Computed values

Crystal; Symmetry; Case; Method; Remark; Result
Cu3PrC2; P6/mmm; -; LDA; doubtful; DOS within ~0.2 eV of EF 1.749 states/eV per atom
Ca2CuO2Cl2 (calcium copper oxychloride); I4/mmm; (001) in-plane biaxial strain of -2.4%; PBE+D4; -; DOS within ~0.2 eV of EF 0.105 states/eV per atom
RuSnPb2O6; P4/mmm; under 12 GPa; revPBE; -; "DOS within ~0.2 eV of EF 0.344 states/eV per atom; spin polarization P close to the Fermi level -7.88 %; maximum spin magnetic moment on a single atom 0.689 μB"
WTiTe4; Cm; -; r²SCAN; -; DOS within ~0.2 eV of EF 0.492 states/eV per atom
L12 Pd3Sc; -; -; r²SCAN+rVV10; -; "DOS within ~0.2 eV of EF 0.584 states/eV per atom; Fermi-surface average of vF 4.066 10⁵ m/s; Hill-averaged shear modulus GH 68.54 GPa; Hill Young's modulus EH 180.9 GPa; elastic constant C11 224.8 GPa; elastic constant C12 138.6 GPa"
Ga2Co3Mn3N2; Pmmm; (100) in-plane biaxial strain of -1%; GGA-PBEsol; -; "DOS within ~0.2 eV of EF 0.847 states/eV per atom; spin polarization P close to the Fermi level -2.67 %; maximum spin magnetic moment on a single atom 1.131 μB; strain-induced change in total energy 3.078 meV per atom; average in-plane normal stress (+ tensile, − compressive) -5.298 GPa"
D023 zirconium trialuminide; -; under 5 GPa; SCAN; -; DOS within ~0.2 eV of EF 0.250 states/eV per atom
Sn2AuNi5; Amm2; uniaxial [010] strain of -3%; LAK; -; DOS within ~0.2 eV of EF 0.514 states/eV per atom
InPdMg2; F-43m; -; WC; -; "DOS within ~0.2 eV of EF 0.246 states/eV per atom; Fermi-surface average of vF 11.18 10⁵ m/s"
WSi2 (tungsten disilicide); P6/mmm; -; rSCAN; doubtful; DOS within ~0.2 eV of EF 0.410 states/eV per atom
NbInO2S2; Cmmm; -; AM05; -; DOS within ~0.2 eV of EF 0.261 states/eV per atom
Heusler SnNi2Li; -; (110) in-plane biaxial strain of -1%; GGA-PBE; -; "DOS within ~0.2 eV of EF 0.620 states/eV per atom; Fermi-surface average of vF 5.292 10⁵ m/s; strain-induced change in total energy 1.710 meV per atom; average in-plane normal stress (+ tensile, − compressive) -2.011 GPa"
MoReS4; P-6m2; -; r²SCAN+rVV10; -; DOS within ~0.2 eV of EF 0.544 states/eV per atom
NiSi2 (nickel disilicide); Fm-3m; under 3 GPa; revPBE; -; "DOS within ~0.2 eV of EF 0.292 states/eV per atom; Fermi-surface average of vF 6.657 10⁵ m/s"
HfZr; P-3m1; on the lattice of ZrTi; GGA-PBE; -; "DOS within ~0.2 eV of EF 0.870 states/eV per atom; Fermi-surface average of vF 3.502 10⁵ m/s"
δ-niobium mononitride; -; -; LDA; -; DOS within ~0.2 eV of EF 0.477 states/eV per atom
InB3Sb4; Pmm2; -; rSCAN; -; DOS within ~0.2 eV of EF 0.156 states/eV per atom
AgHgIn6; P-6m2; -1.5% biaxial strain in the (0001) plane; revPBE; -; DOS within ~0.2 eV of EF 0.418 states/eV per atom
ZrCa3CAs2; P-6m2; -; PW91; doubtful; DOS within ~0.2 eV of EF 0.427 states/eV per atom
PdPr2O4; I4/mmm; -; WC; doubtful: the cells may be in different spin or electronic states, so their differences needn't come from the stated change; DOS within ~0.2 eV of EF 3.712 states/eV per atom
NiZnPCl; I-4m2; -; r²SCAN; -; DOS within ~0.2 eV of EF 0.542 states/eV per atom
PtLi2Sb; F-43m; -; GGA-PBE; -; "DOS within ~0.2 eV of EF 0.314 states/eV per atom; Fermi-surface average of vF 8.095 10⁵ m/s; Hill-averaged shear modulus GH 29.07 GPa; Hill Young's modulus EH 77.71 GPa; elastic constant C11 92.74 GPa; elastic constant C12 72.62 GPa"
SnTaS2; P63/mmc; (0001) in-plane biaxial strain of +2%; revTPSS; -; DOS within ~0.2 eV of EF 0.304 states/eV per atom
TaBiSn2O6; P4/mmm; -; GGA-PBE; -; DOS within ~0.2 eV of EF 0.243 states/eV per atom